transition-state theory on ωB97M-V//r²SCAN+rVV10 run on amorphous HfO2 with 6.7 OH per nm², MoO2Cl2 adsorbed on a full inhibitor layer of acetylacetone (enol) (bound by Hacac + OH* → C5H7O2* + H2O; 3.3 per nm²), less one molecule per cell,, 1.19 nm² cell, gas at 10 Pa (remark: not checked against measurements; one patch of a glass that a learned potential made; with estimated vibrations) finished: lg θ_eq for molecular adsorption at 400 °C, with no reactions considered = -4.3
transition-state theory on r²SCAN+rVV10 run on bare (110) face of tungsten, MoCl5 adsorbed on a full inhibitor layer of bis(dimethylamino)dimethylsilane (bound by SiMe2(NMe2)2 → SiC4H12N* + C2H6N*; 1.3 per nm²), less one molecule per cell,, A = 1.48 nm², P = 10 Pa (remark: not checked against measurements; with estimated vibrations) finished: lg θ_eq for molecular adsorption at 400 °C, with no reactions considered = 0.0
transition-state theory on ωB97M-V//r²SCAN+rVV10 run on amorphous SiO2 with 4.1 OH per nm², methanesulfonic acid adsorbed, 1.45 nm² cell, gas at 10 Pa (remark: not checked against measurements; one patch of a glass that a learned potential made; the slab has a lower form) finished: lg θ_eq for molecular adsorption at 250 °C, with no reactions considered = -2.6
transition-state theory on r²SCAN+rVV10 run on bare (110) face of molybdenum, (cyclopentadienyl)tris(dimethylamido)hafnium adsorbed, A = 1.12 nm², P = 10 Pa finished: lg θ_eq for molecular adsorption at 250 °C, with no reactions considered = 0.0
transition-state theory on ωB97M-V//r²SCAN+rVV10 run on amorphous Al2O3 with 7.2 OH per nm², MoO2Cl2 adsorbed on a full inhibitor layer of pyridine (bound by pyridine → pyridine*; 0.9 per nm²), 1.11 nm² cell, gas at 10 Pa (remark: not checked against measurements; one patch of a glass that a learned potential made; the slab has a lower form; with estimated vibrations) finished: lg θ_eq for molecular adsorption at 400 °C, with no reactions considered = -0.6
transition-state theory on r²SCAN+rVV10 run on non-crystalline Si3N4 with 4.3 surface NH2 and 4.3 surface NH per square nanometer, HfCl4 adsorbed on a full inhibitor layer of benzenethiol (bound by PhSH + NH2* → C6H5S* + NH3; 3.4 per nm²), less one molecule per cell,, A = 1.16 nm², P = 10 Pa (remark: not checked against measurements; one patch of a glass that a learned potential made; the slab has a lower form; with estimated vibrations) finished: lg θ_eq for molecular adsorption at 250 °C, with no reactions considered = -1.6
transition-state theory on rev-vdW-DF2//r²SCAN+rVV10 run on clean TiN(100), acetone adsorbed, A = 1.16 nm², P = 10 Pa (remark: not checked against measurements) finished: lg θ_eq for molecular adsorption at 250 °C, with no reactions considered = -5.6
transition-state theory on ωB97M-V//r²SCAN+rVV10 run on amorphous Ta2O5 with 4.7 OH per nm², tetrakis(dimethylamido)hafnium adsorbed on a full inhibitor layer of aniline (bound by aniline + OH* → C6H6N* + H2O; 3.9 per nm²), less one molecule per cell,, 1.27 nm² cell, gas at 10 Pa (remark: not checked against measurements; one patch of a glass that a learned potential made; the slab has a lower form; with estimated vibrations) finished: lg θ_eq for molecular adsorption at 250 °C, with no reactions considered = -7.6
transition-state theory on rev-vdW-DF2//r²SCAN+rVV10 run on bare (111) face of copper, methoxo(methyl)bis(methylcyclopentadienyl)hafnium adsorbed on a full inhibitor layer of acetic acid (bound by AcOH → C2H3O2* + ½ H2; 6.7 per nm²), less one molecule per cell,, A = 1.48 nm², P = 10 Pa (remark: not checked against measurements; the inhibitors move aside, over an unknown barrier; with estimated vibrations) finished: lg θ_eq for molecular adsorption at 250 °C, with no reactions considered = -10.2
transition-state theory on rev-vdW-DF2//r²SCAN+rVV10 run on bare (0001) face of ruthenium, tetrakis(tert-butoxo)hafnium adsorbed on a full inhibitor layer of acetylacetone (enol) (bound by Hacac → C5H7O2* + ½ H2; 2.5 per nm²), A = 1.57 nm², P = 10 Pa (remark: not checked against measurements; with estimated vibrations) finished: lg θ_eq for molecular adsorption at 250 °C, with no reactions considered = -8.4
transition-state theory on r²SCAN+rVV10 run on Cu2O(100) with 5.6 bridging OH/nm² (model of native copper oxide), tricarbonyl(trimethylenemethane)ruthenium adsorbed on a full inhibitor layer of aniline (bound by aniline + OH* → C6H6N* + H2O; 4.2 per nm²), A = 1.43 nm², P = 10 Pa (remark: not checked against measurements; with estimated vibrations) finished: lg θ_eq for molecular adsorption at 250 °C, with no reactions considered = -9.4
transition-state theory on optB88-vdW//r²SCAN+rVV10 run on amorphous WO3 with 4.1 OH/nm² (model of the native oxide on W), bis(tert-butylimido)bis(dimethylamido)molybdenum adsorbed, A = 1.46 nm², P = 10 Pa (remark: not checked against measurements; one patch of a glass that a learned potential made) finished: lg θ_eq for molecular adsorption at 250 °C, with no reactions considered = -2.8